| Compound | Space group | Functional | Bulk modulus [GPa] |
|---|---|---|---|
| LuSc3S4 | Pm-3m | MACE-MPA-0 (machine-learned potential) | 103 |
| ScInAl2N4 | R-3m | PET-MAD-S 1.6+D3(BJ) (machine-learned potential) | 232 |
| InAlAsBi | Cm | PBE | 43 |
| Al2Ga2PBi2Sb | C2 | PET-MAD-S 1.6 (machine-learned potential) | 52 |